(010)-oriented Sn2Ni3Ag2 surface (Cm), 4.0 Å thick | LDA | N(E) within ~0.2 eV of EF 0.913 states/eV per atom
SrAl4 (I4/mmm), (100) surface, 8.8 Å film | PBE (remark: doubtful) | N(E) within ~0.2 eV of EF 0.415 states/eV per atom
B2 RhMn | PBEsol | N(E) within ~0.2 eV of EF 0.787 states/eV per atom | spin polarisation in the vicinity of the Fermi level 76.80 % | maximum local spin moment 3.319 μB; vs experiment: RhMn (tetragonal CuAu (L1_0) type, P4/mmm): ordered moment = 2.3 μB (for Mn, 77 K, neutron diffraction)
Fe5Mn (P2/m) | PBEsol | N(E) within ~0.2 eV of EF 1.039 states/eV per atom | spin polarisation in the vicinity of the Fermi level 45.01 % | maximum local spin moment 2.202 μB
(111)-oriented cubic Sn3Y surface, 5.4 Å thick | r2SCAN | N(E) within ~0.2 eV of EF 0.552 states/eV per atom
SrCu2Sb2 (P4/nmm), (110) surface, 9.0 Å film | r2SCAN+SOC | N(E) within ~0.2 eV of EF 0.414 states/eV per atom
(001)-oriented MoW2 surface (Fmmm), 6.7 Å thick | PBE | N(E) within ~0.2 eV of EF 0.912 states/eV per atom
cobalt monoaluminide (CoAl) (R-3m), (10-10) surface, 6.2 Å thick | PBEsol | N(E) within ~0.2 eV of EF 0.991 states/eV per atom | spin polarisation in the vicinity of the Fermi level -30.43 % | maximum local spin moment 1.005 μB